At the DFT-r2SCAN level, orthorhombic RhPt2CuO6 [Cmmm] (remark: metallic, and in good metals electrons carry most of the heat) shows a B/G of 4.50, a longitudinal sound velocity of 5.29 km/s, a shear-wave speed cs of 2.19 km/s, an average sound velocity of 2.48 km/s, a Debye temperature (ΘD) of 331 K and a κ_min of 1.1 W/(m·K).

According to DFT-r2SCAN, cubic Zn5Lu2Ba3O11 [F-43m] has an electron effective mass m* of 0.39 mₑ.